DFT results

crystal, space group, case, functional, d_min(Br-Si) [angstrom], d_min(Br-Ti) [angstrom], Br offset from the closest perfect-lattice Si position (a vacancy) [angstrom]
Ti₅Si₃ (pentatitanium trisilicide), P6₃/mcm, "migration of the bromine interstitial, Br adjacent to 2 Si and 6 Ti at the highest saddle of the three-dimensional diffusion path, with host Si shifted out of lattice positions", DFT-r2SCAN, 2.32, 2.35, 1.05